Computed values

- ordered Cd₀.₄Hg₀.₆Te (space group R3m, rhombohedral), biaxially strained by -2% in the (0001) plane: optB88-vdW E(ε) − E(0) 5.616 meV atom⁻¹, mean biaxial stress (tension positive) -1.222 GPa
- ScRhZn₄ (space group F4̄3m, cubic), +2.4% [001] uniaxial strain: SevenNet-0 (machine-learned potential) E(ε) − E(0) 0.784 meV atom⁻¹, uniaxial stress σ (positive in tension) 0.707 GPa
- Hf₂S (space group P6₃/mmc, hexagonal), biaxially strained by -1.5% in the (0001) plane: HSE06 E(ε) − E(0) 7.156 meV atom⁻¹, mean biaxial stress (tension positive) -4.048 GPa
- A-type Y2O3 (space group P-3m1), +2.4% biaxial strain in the (0001) plane, other dimensions held: r2SCAN E(ε) − E(0) 18.73 meV atom⁻¹, mean biaxial stress (tension positive) 8.725 GPa